Calculated properties

With HSE06@PBE, we obtain for the (100) surface of ordered AlP0.2As0.8 in Imm2, no. 44 (4.0-Å-thick slab) a calculated VBM–CBM gap of 2.74 eV. Calculations on Mn2BiSbSe4I2 in Cm with SCAN (remark: doubtful: it includes the strain energy of another functional's geometry) yield a mixing energy relative to MnSbSe2I and MnBiSe2I in the C2/m structure of 0.390 meV/atom. Calculations on the (10-10) surface of hexagonal zinc telluride in P63mc, no. 186 (7.4-Å-thick slab) with HSE06@PBE yield a VBM depth below vacuum of 5.67 eV. Experiment gives ZnTe (F-43m) an ionisation energy of 5.79 eV. With PBEsol+D3(BJ), we obtain for the (11-20) surface of PbSiC2 in R3m (5.1 Å film) (remark: doubtful: it includes the strain energy of another functional's geometry) a γ_surf of 1.49 J m⁻². Calculations on the (001) surface of rock salt barium selenide (10.0-Å-thick slab) with r2SCAN+D3(BJ) yield an electron affinity χ of 2.06 eV. As measured, BaSe (cubic, Fm-3m) has an electron affinity of 0.95 eV (298 K). Calculations on GeHf2SnSi2N8 in Pm, no. 6 with DFT-PBEsol yield an effective mass of electrons of 0.40 mₑ. Calculations on a Ta-for-W substitution in ω-tungsten diboride (doped with 25% tantalum) with rSCAN (remark: doubtful: the average over energy may be far from the value at the Fermi level itself, and can even change the other way) yield a density of states within about 0.4 eV of the Fermi energy of 0.262 states/eV per atom. With SevenNet-0 (machine-learned potential), we obtain for a Cl-for-O substitution (next to 1 Hf and 1 Ta) in TaHfBa2O6 in P4/mmm, no. 123 (1 of 18 replaced) a ΔE_sub of 4.52 eV. Calculations on the (0001) surface of MnNb2 in P-3m1, no. 164 (11.4-Å-thick slab) with DFT (LDA) (remark: doubtful) yield a density of states within about 0.2 eV of the Fermi energy of 1.038 states/eV per atom. With r2SCAN+rVV10, we obtain for MgCa3Cl8 in C2/m, no. 12 a ΔE_f of -2.62 eV atom⁻¹. Calculations on iron selenide in P4/nmm, no. 129 with rev-vdW-DF2 (remark: doubtful: a missing or small moment may come from starting with too little spin, or none) yield a unit-cell edge length a of 3.643 Å and a length of lattice vector c of 5.472 Å. Measurements on it find a = 3.77, c = 5.52 Å (PH4I type (B10), 43.8 at% Se). With DFT-PBEsol, we obtain for ordered Cd0.8Zn0.2S in Cm, no. 8 an effective mass of electrons of 0.12 mₑ. Calculations on Nb2Si3C5 in Imm2, no. 44 with DFT (r2SCAN) yield a unit-cell edge length a of 3.162 Å, a cell parameter along the b axis of 16.09 Å, a length of lattice vector c of 4.672 Å, a theoretical density of 4.614 g/cc, an avg. NN distance r_NN of 1.930 Å and an average distance from Nb to its 4 nearest neighbors of 2.101 Å. With DFT (r2SCAN), we obtain for a (100) film of Ta3B2 (about 9 Å thick) a WF of 4.17 eV. Calculations on the (0001) surface of yttrium oxide in R-3c, no. 167 (5.1-Å-thick slab) with DFT-PBE yield an electron affinity χ of 1.33 eV. As measured, Y2O3 (Ia-3) has an electron affinity of 1.84 eV. Calculations on a (010) surface slab of ordered PtGe0.5Si0.5 (thickness ≈ 12 Å, indices referred to the ordered cell, Pd substituted for the outermost Ge) with DFT-PBE yield an avg. NN distance r_NN of 2.392 Å, a vertical distance between the top and bottom atoms of 10.68 Å and a separation between a replacement atom and the closest atom in the rest of the thin film of 2.438 Å. Calculations on Sn2Cs2Cl3Br3 in Amm2, no. 38 with PET-MAD-S 1.6 (machine-learned potential) yield a highest zone-center phonon frequency of the computed cell of 245.6 cm^-1. With DFT (LDA), we obtain for a Zn-for-Au substitution in CuAuO in Cmme, no. 67 (1 of 8 replaced) (remark: doubtful) a unit-cell edge length a of 5.716 Å, a cell parameter along the b axis of 7.124 Å, a length of lattice vector c of 4.198 Å and a relative variation of the volume per atom of -2.158 %. With DFT-PBEsol, we obtain for a neutral O monovacancy (site 3 of 4) in ZnMg3SiGeO8 in P3m1, no. 156 (28-atom supercell, elemental reference states) a defect formation enthalpy ΔH_f of 5.95 eV. With r2SCAN+D3(BJ), we obtain for a Sb-for-S substitution (site 5 of 7) in NbW3S7Se in P3m1, no. 156 (doped with 14.3% antimony) a unit-cell edge length a of 3.222 Å, a length of lattice vector c of 25.53 Å, a mean dopant–neighbour distance over the 3 closest atoms of 2.893 Å and a relative variation of the volume per atom of 2.920 %. Calculations on the (010) surface of RhSi in P21/c (9.2 Å film) with LDA (VWN) yield a density of states within about 0.4 eV of the Fermi energy of 0.337 states/eV per atom. Calculations on the (10-10) surface of TaW2 in P-3m1, no. 164 (3.9-Å-thick slab) with DFT-PBEsol (remark: doubtful: it includes the strain energy of another functional's geometry) yield a γ_surf of 3.58 J m⁻². Calculations on the (0001) surface of hcp nickel in P63/mmc, no. 194 (8.0-Å-thick slab) with WC (remark: doubtful: it includes the strain energy of another functional's geometry) yield a γ_surf of 2.19 J m⁻². Measurements on Ni (Fm-3m) find a mean surface energy of 2.28 J/m². With DFT-PBE, we obtain for a neutral As vacancy in KMgAs in P4/nmm (24-atom cell, from the pure elements) a defect formation enthalpy ΔH_f of 3.61 eV.